According to r2SCAN+rVV10, hexagonal LiAl2O6H6Br has a m_e* of 0.50 mₑ.
At the DFT (r2SCAN) level, rubidium thallium rhodium fluoride (RbTlRhF6) [P312, no. 149] shows a m_e* of 25.00 mₑ.
At the DFT (r2SCAN) level, barium lutetium oxide (Ba4Lu6O13) [Iba2, no. 45] shows a m_e* of 0.52 mₑ.
According to DFT (r2SCAN), V2Ba3O3S4 [P63, no. 173] has a m_e* of 5.00 mₑ.
According to r2SCAN+rVV10, In2Te3 [P61] has a m_e* of 0.69 mₑ. When In2Te3 (F-43m) is measured, the electron mass is 0.7 m_e (300 K).
At the DFT (r2SCAN) level, Ag2PbSnF8 [P2/m] shows a m_e* of 0.95 mₑ.
According to r2SCAN+rVV10, sodium calcium chloride (NaCa2Cl5) [Cmcm, no. 63] has a m_e* of 0.48 mₑ.
At the DFT (r2SCAN) level, MoBiO4F [C2/m, no. 12] shows a m_e* of 2.70 mₑ.
At the r2SCAN+U level, cesium lithium iron oxide (Cs2Li2FeO4) [P-1, no. 2] shows a m_e* of 25.00 mₑ.
According to DFT (r2SCAN), PbHClF2 [P21/m, no. 11] has a m_e* of 0.61 mₑ.
According to DFT (r2SCAN), strontium copper ruthenium oxide (Sr6CuRu2O12) [C2/m, no. 12] has a m_e* of 39.00 mₑ.
According to r2SCAN+rVV10, SrSe2F10 [C2/c, no. 15] has a m_e* of 2.70 mₑ.
According to r2SCAN+rVV10, K2PdBr2Cl2 [Pmm2] has a m_e* of 0.90 mₑ.
According to DFT (r2SCAN), silver palladium rhodium oxide (AgPdRhO4) [Imma, no. 74] has a m_e* of 0.70 mₑ.
According to DFT (r2SCAN), TiSr2O3F2 [P4/nmm, no. 129] has a m_e* of 0.94 mₑ.
At the r2SCAN+rVV10 level, Li2GeAt4 [C2/m, no. 12] shows a m_e* of 0.23 mₑ.
At the r2SCAN+rVV10 level, Ag2SrSeS [I4cm, no. 108] shows a m_e* of 0.25 mₑ.
At the r2SCAN+rVV10 level, SrB2H6 [R3m] shows a m_e* of 1.80 mₑ.
According to r2SCAN+rVV10, copper cadmium chloride (CuCd2Cl6) [C2/m, no. 12] has a m_e* of 2.30 mₑ.
At the DFT (r2SCAN) level, Ca2KAtO6 [R3, no. 146] shows a m_e* of 1.10 mₑ.
According to DFT (r2SCAN), Sc2(SeO3)3 [P63/m] has a m_e* of 1.30 mₑ.
According to DFT (r2SCAN), calcium magnesium neptunium oxide (Ca2MgNpO6) [P21/c, no. 14] has a m_e* of 16.00 mₑ.
At the DFT (r2SCAN) level, K2CmF7 [C2/c, no. 15] shows a m_e* of 13.00 mₑ.
According to r2SCAN+rVV10, Ca2SeAt2 [R-3m, no. 166] has a m_e* of 0.76 mₑ.
According to DFT (r2SCAN), sodium phosphide (Na3P11) [Pbcn, no. 60] has a m_e* of 2.00 mₑ.
At the DFT (r2SCAN) level, sodium palladium uranium selenide (NaPdUSe3) [Cmcm, no. 63] shows a m_e* of 2.20 mₑ.
According to r2SCAN+rVV10, URb2Te2Se [C2/m, no. 12] has a m_e* of 9.60 mₑ.
According to r2SCAN+rVV10, Cu2Se3O6 [P-1, no. 2] has a m_e* of 4.10 mₑ.
According to DFT (r2SCAN), magnesium zinc oxide (Mg3ZnO4) [Pm-3m, no. 221] has a m_e* of 0.31 mₑ.
At the r2SCAN+rVV10 level, C9H6Br3N [P-1] shows a m_e* of 5.70 mₑ.
According to r2SCAN+rVV10, Cs2H4TeO6 [C2/c] has a m_e* of 0.55 mₑ.
At the DFT (r2SCAN) level, magnesium cobalt chromium sulfide (MgCoCrS4) [Imma, no. 74] shows a m_e* of 0.78 mₑ.